First-principles data

gaseous PCl2(NEt2) by PBE0-D3(BJ) → closest P-Cl separation between the central atom and its ligands 2.079 Å, largest P-Cl separation between central P and a ligand Cl 2.098 Å, P-N bond length (central atom to ligand) 1.649 Å, IAO charge on the central P 0.79 e, q_Bader(P), central atom 1.80 e